Computed values

| crystal | space group | theory | shear elastic modulus [GPa] | E [GPa] | Poisson's ratio σ | density [g/cc] | B [GPa] | universal anisotropy index (5G_V/G<sub>R</sub> + K<sub>V</sub>/K<sub>R</sub> − 6) | experiment |
|---|---|---|---|---|---|---|---|---|---|
| La3Pt2Zn2Si4 | Immm | DFT-r2SCAN | 52.8 | 135 | 0.28 | 7.70 | 101 | 0.07 | - |
| Sc<sub>2</sub>Mg<sub>2</sub>Ti | I4/mmm | DFT-r2SCAN | 32.6 | 81.2 | 0.25 | 2.77 | 53.4 | 3.7 | - |
| CrSbSe | P2<sub>1</sub>3 | DFT-r2SCAN | 49.8 | 122 | 0.23 | 6.39 | 74.6 | 0.12 | - |
| osmium disilicide | C2/m | DFT-r2SCAN | 148 | 363 | 0.22 | 9.64 | 217 | 0.16 | OsSi2 (orthorhombic, Cmce): density = 9.66 g/cm³ (X-ray density, X-ray diffraction) |
| LaCuIn<sub>4</sub> | Cmcm | DFT-r2SCAN | 27.6 | 72.5 | 0.31 | 7.71 | 64.1 | 0.50 | - |
| Cu<sub>2</sub>Cr<sub>3</sub>TiS<sub>8</sub> | R-3m | DFT-r2SCAN | 39.5 | 104 | 0.32 | 4.04 | 95.8 | 0.04 | - |
| AgC<sub>3</sub>O<sub>4</sub>N | Pbca | DFT-r2SCAN | 13.0 | 34.9 | 0.34 | 3.63 | 29.8 | 2.8 | - |
| YSnSe | P4/nmm | r²SCAN+rVV10 | 40.8 | 103 | 0.27 | 6.33 | 72.9 | 0.90 | - |
| Ba<sub>3</sub>Ag<sub>2</sub>Au<sub>4</sub> | C2/m | DFT-r2SCAN | 18.1 | 48.0 | 0.33 | 9.09 | 42.7 | 0.45 | - |
| Ba<sub>5</sub>Al<sub>5</sub>P | P-6m2 | DFT-r2SCAN | 19.8 | 49.6 | 0.25 | 4.20 | 33.0 | 0.22 | - |
| Nb<sub>3</sub>ZnC | Cmcm | DFT-r2SCAN | 91.4 | 238 | 0.30 | 7.98 | 197 | 1.0 | - |
| Na<sub>2</sub>ZnSi<sub>2</sub>O<sub>6</sub> | C2/c | DFT-r2SCAN | 33.8 | 88.4 | 0.31 | 3.03 | 73.8 | 0.91 | Na2ZnSi2O6 (zinc chkalovite, Fdd2): density = 3.1 g/cm³ |
| Nd2US5 | Pnma | DFT-r2SCAN | 41.5 | 106 | 0.27 | 6.23 | 76.5 | 0.08 | - |
| PdRh2Te6 | P-31m | r²SCAN+rVV10 | 25.4 | 67.0 | 0.32 | 8.23 | 57.6 | 0.49 | - |
| Ti2GaSi3 | Amm2 | DFT-r2SCAN | 108 | 256 | 0.18 | 4.75 | 131 | 0.28 | - |
| SrMg<sub>2</sub>Al | Cmcm | DFT-r2SCAN | 23.6 | 57.2 | 0.21 | 2.46 | 32.0 | 0.83 | - |
| Mg<sub>4</sub>Ag<sub>3</sub>Ge | R-3m | DFT-r2SCAN | 23.4 | 62.8 | 0.34 | 5.61 | 66.8 | 3.4 | - |
| ZrTi<sub>3</sub>Ir<sub>4</sub> | P4/mmm | DFT-r2SCAN | 91.7 | 242 | 0.32 | 13.3 | 226 | 0.17 | - |
| BaSr2Ge4 | Immm | DFT-r2SCAN | 30.7 | 74.3 | 0.21 | 5.04 | 42.6 | 0.18 | - |
| ZnBeS<sub>2</sub> | Cm | DFT-r2SCAN | 49.3 | 124 | 0.26 | 3.41 | 87.1 | 0.56 | - |
| C<sub>6</sub>H<sub>5</sub>O<sub>7</sub>PSSn<sub>2</sub> | P-1 | r²SCAN+rVV10 | 9.5 | 25.2 | 0.32 | 2.97 | 15.0 | 10 | - |
| Hf<sub>3</sub>SbS<sub>8</sub> | R-3m | r²SCAN+rVV10 | 21.3 | 53.6 | 0.26 | 5.44 | 27.1 | 8.3 | - |
| C<sub>22</sub>H<sub>28</sub>Cd<sub>3</sub>N<sub>2</sub>O<sub>14</sub>P<sub>2</sub> | P-1 | r²SCAN+rVV10 | 13.8 | 36.1 | 0.31 | 2.48 | 25.9 | 2.4 | - |
| Ba<sub>5</sub>SrMg<sub>6</sub> | Immm | DFT-r2SCAN | 11.2 | 27.6 | 0.23 | 3.10 | 17.2 | 1.9 | - |